Simulation summary

TASK run on CuSiSbS in R3m finished: electron effective mass = 0.25 electron masses